We ran PBEsol on a sheet of SrBi2Te4 and found that its nearest-neighbor distance averaged over all atoms is 3.138 angstrom, its vertical distance between the top and bottom atoms is 11.39 angstrom, its lattice parameter a is 4.431 angstrom and its mean distance d_avg of the 6 nearest atoms from the Sr site is 3.264 angstrom.

We ran PBE on HfSnO4 (space group Cmmm) (+3% biaxial strain in the (001) plane, other dimensions held) and found that its nearest-neighbor distance averaged over all atoms is 2.112 angstrom, its min. O–1NN distance is 2.101 angstrom and its distance from oxygen to the furthest atom in its first coordination sphere is 2.177 angstrom.